First-principles data

LDA gives Ag2 Ca1 in Imma, No. 74 (+3% (010) biaxial strain, out-of-plane dimension fixed) an electronic DOS in a window of about ±0.2 eV centered on the Fermi energy of 0.365 states/eV per atom, an energy relative to the unstrained structure of 21.13 meV/atom and an average in-plane stress (tensile positive) of 4.832 GPa. HSE predicts that Hf2 Sn3 W1 in R-3m, No. 166 has an electronic DOS in a window of about ±0.2 eV centered on the Fermi energy of 0.755 states/eV per atom, a shear modulus (VRH average) of 23.21 GPa, a VRH Young's modulus of 65.83 GPa, a c11 of 157.1 GPa, a c12 of 122.0 GPa and a c13 of 98.20 GPa. HSE gives Ga7 N1 P6 in I-4m2, No. 119 a calculated minimum direct energy gap of 1.643 eV and a hole eff. mass (directional harmonic avg.) of 0.251 m0. r²SCAN gives Ta4 Ti3 in P6/mmm, No. 191 (in the Ta4V3 lattice) an electronic DOS in a window of about ±0.2 eV centered on the Fermi energy of 1.282 states/eV per atom.